{"formula": "sinoite (Si2N2O)", "case": "O_N–B_Si pair, charge 0, atom: B with 1 O at 1.38 Å and 2 N at 1.47 to 1.50 Å, part of the defect", "xc": "r2SCAN", "Bader charge of B (ground state) [e]": 2.29}
{"formula": "h-BN", "sg": "P63/mmc", "case": "vacancy of B, at the measured lattice, charge -3, atom: B with 4 N at 1.50 to 1.66 Å, 2.9 Å from the defect", "xc": "r2SCAN", "Bader charge of B (ground state) [e]": 2.24, "change in the Bader charge of B (from the perfect crystal) [e]": 0.02}
{"formula": "Cu", "sg": "Fm-3m", "case": "interstitial boron (B_i) diffusion, rate-limiting transition state for 3D diffusion, B adjacent to 6 Cu", "xc": "r2SCAN", "Bader charge of B [e]": -0.12, "Bader volume of B [Å³]": 7.4}
{"formula": "α-GaN", "case": "B_Ga–As_N pair, charge 0, atom: B with 3 N at 1.63 to 1.65 Å and 1 As at 2.02 Å, part of the defect", "xc": "r2SCAN", "Bader charge of B (ground state) [e]": 1.86}